Calculated properties

Crystal & Space group & Case & Theory & Remark & Energy of substitution [eV] \\
\hline
Hf$_2$MoSiC$_4$ & P3m1 & Sb$_{\mathrm{Hf}}$ defect (site 1 of 2), substituted fraction x = 1/8 & GGA-PBEsol & - & 3.66 \\
W$_2$MoReSe$_8$ & Pmm2 & As$_{\mathrm{Se}}$ defect (site 1 of 4), substituted fraction x = 1/16 & vdW-DF & doubtful: it includes the strain energy of another functional's geometry & 1.19 \\
lautite (CuAsS) & - & Te$_{\mathrm{S}}$ defect, substituted fraction x = 1/8 & DFT-LDA & doubtful: it includes the strain energy of another functional's geometry & 0.95 \\
ZrO$_2$ & Pca2$_1$ & F$_{\mathrm{O}}$ defect (3-fold site), substituted fraction x = 1/16 & r²SCAN & - & 1.28 \\
FeSi-type RuSi & P2$_1$3 & Ge$_{\mathrm{Si}}$ defect, substituted fraction x = 1/16 & r²SCAN & - & 0.86 \\
TaMoS$_2$Se$_2$ & P-6m2 & P$_{\mathrm{S}}$ defect, substituted fraction x = 1/8 & DFT-LDA & doubtful: it includes the strain energy of another functional's geometry & 2.15 \\
Hf$_3$W$_3$Al$_2$C$_4$ & P3m1 & Zr$_{\mathrm{Hf}}$ defect (site 2 of 3), substituted fraction x = 1/12 & GGA-PBEsol & doubtful: the cells may differ in a second way, such as a distortion that only some of them made, so their differences needn't come from the stated change & 0.02 \\
fluorite-type NiSi$_2$ & - & Mn$_{\mathrm{Ni}}$ defect, substituted fraction x = 1/8 & PET-OMat-S (machine-learned potential) & - & -0.03 \\
BiSb$_3$Se$_3$Te$_3$ & Cm & As$_{\mathrm{Se}}$ defect (site 2 of 3), substituted fraction x = 1/9 & r2SCAN+D3(BJ) & doubtful: it includes the strain energy of another functional's geometry & 1.04 \\
TaMoS$_4$ & P-6m2 & Nb$_{\mathrm{Mo}}$ defect, substituted fraction x = 1/4 & PBE+D3(BJ) & - & -0.60 \\
ordered Hf$_{0.75}$Zr$_{0.25}$NbN$_2$ & P-6m2 & O$_{\mathrm{N}}$ defect (next to 3 Hf and 3 Nb), substituted fraction x = 1/16 & GGA-PBE & doubtful: it includes the strain energy of another functional's geometry & -1.11 \\
diamond cubic Si & Fd-3m & Ga substituting for Si, 1 in 32 & PET-OMAD-S (machine-learned potential) & - & 0.31 \\
ordered CoGe$_{0.25}$Si$_{0.75}$ & R3 & Ga$_{\mathrm{Ge}}$ defect, substituted fraction x = 1/4 & GGA-PBEsol & - & -0.09 \\
SnSi$_5$ & P-3m1 & In$_{\mathrm{Si}}$ defect (site 4 of 5), substituted fraction x = 1/30 & r²SCAN & - & 0.75 \\
WSnS$_2$Se$_2$ & P3m1 & Mo$_{\mathrm{W}}$ defect, substituted fraction x = 1/4 & optB88-vdW & doubtful: it includes the strain energy of another functional's geometry & -0.36 \\
Mg$_2$LaTaO$_6$ & R-3 & Ba$_{\mathrm{La}}$ defect, substituted fraction x = 1/4 & GGA-PBEsol & doubtful & 4.49 \\